[r2SCAN] orthorhombic Ag1 Pt14 Sb1 in Cmmm, #65: average interband ε₂ between 800 and 2500 nm = 54
[r2SCAN] YScZn10 in Pmmm: plasma energy = 4.95 eV, rms electron group velocity at EF = 6.97 ×10⁵ m/s, electrical resistivity times electron MFP = 14.7 ×10⁻¹⁶ Ω m², ħω_p,min = 4.61 eV, ωp,max = 5.54 eV, ρλ product along the best axis = 12.6 ×10⁻¹⁶ Ω m²